Computed values

a-InGaZnO₄, In atom (bonded to 6 O; 2.81 Å from the defect) at an O vacancy holding two H (charge +2; as one H on metal and a hydroxyl; the missing O was bonded to 1 In, 1 Ga and 1 Zn; nearest metals Ga at 1.8 Å, In at 2.4 Å, Zn at 2.5 Å, Zn at 3.0 Å and Ga at 3.6 Å); DFT-r2SCAN (remark: such values missed their lab check, which had only other elements; a learned potential made the glass); ¹¹⁵In quadrupolar coupling constant C_Q -134 MHz; EFG asymmetry parameter η 0.82
a-In₂O₃, In atom (bonded to 6 O; 3.89 Å from the defect) at an O vacancy (charge 0; the missing O was bonded to 3 In; nearest metals In at 1.7 Å, In at 2.0 Å, In at 2.6 Å, In at 3.8 Å and In at 3.8 Å); DFT-r2SCAN (remark: such values missed their lab check, which had only other elements; a learned potential made the glass; it may ionize in a larger cell); ¹¹⁵In quadrupolar coupling constant C_Q -153 MHz; EFG asymmetry parameter η 0.71